First-principles data

Ca3Ni4In4, (001) film, about 8 Å thick (on the ordered crystal's own axes) / r2SCAN / work function Φ 4.16 eV
CaCu4Zn4 (I4/m), (101) facet, 3.8 Å film / HSE03 / work function Φ 3.89 eV